First-principles data

Calculations on La2PtIn3 (P6_3/mmc) with r²SCAN yield a states at the Fermi level per eV per atom of its element (La 5d) of 0.77, a states at the Fermi level per eV per atom of its element (La 4f) of 0.076, a states at the Fermi level per eV per atom of its element (Pt 5d) of 0.27, a states at the Fermi level per eV per atom of its element (In 5s) of 0.038 and a states at the Fermi level per eV per atom of its element (In 5p) of 0.21. With r²SCAN+U, we obtain for Na2CdFeCl6 (P1) a nearest neighbours (Fe–Cl) of 2.43 Å, a nearest neighbours (Cd–Cl) of 2.58 Å and a nearest neighbours (Na–Cl) of 2.72 Å. With HSE, we obtain for Rb2Na4Co2O5 (P4_2/mnm) a sizes of the largest moments within atomic spheres (Co) of 2.37 μB and a sizes of the largest moments within atomic spheres (O) of 0.16 μB. Calculations on K4CaNp3O12 (Im-3m) with r²SCAN yield a mean electron mass of 2.80 m_e.